Calculated properties

The ligand transfer O* + SOCl2 → O-SOCl* + Cl*, which hands Cl to a top La atom (originally bonded to 6 O) on bare h-La₂O₃(0001) slab (surface unit cell of 1.20 nm²) was studied in r²SCAN+rVV10, where its r(Cl–La) for the newly formed bond, product equals 2.90 angstrom and its r(S–O) for the newly formed bond, product equals 1.55 angstrom. Within r²SCAN-D4//ωB97X-D3(BJ), the gas-phase dissociation TiCl3(Me-amd) → TiCl2(Me-amd) + Cl (Me-amd: N,N'-dimethylacetamidinato) (remark: not checked against measurements) is found to have an energy required to break the bond at T = 0 K of 3.70 eV.